Simulation summary

* ordered RuGe0.5Si0.5 (space group Pmc21): DFT-PBEsol average volume per atom 13.9 A^3/atom
* Ag1 W1 (space group Cmmm): LAK density of states within about 0.2 eV of the Fermi energy 0.616 states/eV per atom, average band velocity magnitude at EF 6.117 10⁵ m/s